Simulation summary

We ran r²SCAN on the (100) surface of NaAg2Cl3 [I4/mmm] (7.8 Å film) and found that its conduction band minimum below the vacuum level is 3.4 eV.
We ran GGA-PBEsol on a Na3HoCl6(010) slab [P21/c] (7.2 Å film) and found that its magnetization M is 0.4 μB/atom.
When silicon at the gallium position (Si_{Ga}) (site 1 of 3) in MnGa [R-3m] (1 in 13) is calculated with GGA-PBEsol (remark: doubtful), the total spin moment m_s of the cell is 12.06 Bohr magnetons.
We ran r²SCAN on Br substituting for Se in Pd5InSe [P4/mmm] (1 in 4) and found that its density of states within about 0.4 eV of the Fermi energy is 0.424 states/eV per atom.
When LaAuCuGa2 [P4/nmm] is calculated with r2SCAN+rVV10, the density of states within about 0.2 eV of the Fermi energy is 0.530 states/eV per atom.
We ran r2SCAN+D3(BJ) on a TiNbPdZn(110) slab [P4mm] (5.9 Å film) and found that its density of states within about 0.2 eV of the Fermi energy is 0.858 states/eV per atom.
We ran HSE on a Pd5Ag3(110) slab [Fmmm] (4.5 Å film) (remark: doubtful: it includes the strain energy of another functional's geometry) and found that its surface energy is 1.1 J/m2.
We ran HSE on tungsten at the zirconium position (W_{Zr}) (site 2 of 2) in Zr3CrSe6 [R-3] (1 in 9) and found that its total spin moment m_s of the cell is 10.26 Bohr magnetons and its highest spin moment of any atom is 3.880 Bohr magnetons.
When Mn substituting for Ni in Ni2B [I4/mcm] (1 in 16) is calculated with HSE (remark: doubtful: it includes the strain energy of another functional's geometry), the energy of substitution is -0.1 eV.
We ran MVS on the (100) surface of Au3Ag4Sn2 [C2/m] (8.9 Å film) and found that its E_vac − E_F is 4.5 eV.
When Ga substituting for Zn in Ag3ZnIn3 [P63/mmc] (1 in 4) is calculated with GGA-PBEsol, the density of states within about 0.4 eV of the Fermi energy is 0.332 states/eV per atom.
We ran GGA-PBEsol on a neutral vacant tantalum site (Va_{Ta}) in TaMo2CN2 [P-6m2] (24-atom cell) and found that its density of states within about 0.4 eV of the Fermi energy is 0.313 states/eV per atom.
We ran r2SCAN+D3(BJ)-ATM on tantalum at the molybdenum position (Ta_{Mo}) (site 3 of 3) in a sheet of ordered W0.4Mo0.6Se2 (11.1% Ta) and found that its E_vac − E_F is 5.5 eV.
When an ordered Cs0.5Rb0.5YSe2(11-20) slab [P-6m2] (4.2 Å film) is calculated with mBEEF, the valence band maximum below the vacuum level is 5.4 eV.
When Hf substituting for Ti in B19 TiPd [Pmma] (1 in 16) is calculated with r²SCAN, the unit-cell parameter a is 4.579 Å, the cell length b is 2.786 Å, the unit-cell parameter c is 4.889 Å, the mean distance between the dopant and its 12 nearest neighbours is 2.865 Å and the lattice volume change on a per-atom basis is 1.048 %.
We ran HSE on Ca2Sc2AlZn7 [P21] (middle pair) (remark: doubtful: the average over energy may be far from the value at the Fermi level itself, and can even change the other way) and found that its density of states within about 0.4 eV of the Fermi energy is 0.391 states/eV per atom.
When K3ScH2F4 [C2/m] is calculated with GGA-PBEsol (remark: doubtful), the electron band mass is 6.56 m_0.
When a Sn4SbP2(10-11) slab [R-3m] (7.0 Å film) is calculated with HSE (remark: doubtful: it includes the strain energy of another functional's geometry), the surface energy is 0.4 J/m2.
We ran WC on Bi substituting for Te (site 1 of 2) in Li2In2STe3 [C2] (1 in 12) (remark: doubtful: it includes the strain energy of another functional's geometry) and found that its energy of substitution is 1.6 eV.
We ran HSE on CaCd3O2S2 [Pmm2] and found that its ΔH_f is -1.3 eV/atom.
When gold at the magnesium position (Au_{Mg}) (site 1 of 2) in MgS2O7 (magnesium pyrosulfate) [P-1] (1 in 4) is calculated with GGA-PBEsol, the calculated largest energy gap near the Fermi level is 2.937 eV and the calculated E_LUMO − E_HOMO is 0.647 eV.
When a TiIrZn2(110) slab [F-43m] (8.6 Å film) is calculated with HISS+SOC (remark: doubtful: it includes the strain energy of another functional's geometry), the surface energy is 1.8 J/m2.
When U3Pd2PtIn3 [P-6] is calculated with r²SCAN, the ΔH_f is -0.6 eV/atom.
We ran MS0 on Ga3PAs2 [C2] and found that its calculated VBM–CBM gap is 1.3 eV.
When Rb2KMnF6 [I4/m] is calculated with r²SCAN (remark: doubtful), the calculated largest energy gap near the Fermi level is 1.661 eV.
We ran GGA-PBEsol on ScPb [Pnma] and found that its mean atomic volume is 25 Å³ per atom.
When a LiRhSe2(10-10) slab [P-3m1] (9.8 Å film) is calculated with GGA-PBEsol, the calculated VBM–CBM gap is 0.0 eV.
We ran HSE on Sr4Po3S [Pm-3m] and found that its ΔH_f is -1.8 eV/atom.
When palladium at the platinum position (Pd_{Pt}) (12-fold site) in Pt5Sn2 [P4/mmm] (1 in 20) is calculated with r²SCAN, the energy of substitution is -0.3 eV.
When a neutral vacant gallium site (Va_{Ga}) (site 1 of 4) in Ga2AlPAs2 [P3m1] (48-atom cell, from the pure elements) is calculated with PET-OMat-S (machine-learned potential), the energy of formation is 3.2 eV.
We ran r²SCAN on oxygen at the phosphorus position (O_{P}) in In3NP2 [I-4m2] (1 in 10) and found that its energy of substitution is -1.6 eV.
We ran GGA-PBEsol on Hf2MnRh [Fm-3m] and found that its unit-cell parameter a is 6.346 Å, its density is 13.38 g/cc, its ⟨d_NN⟩ is 2.748 Å and its min. internuclear distance is 2.748 Å.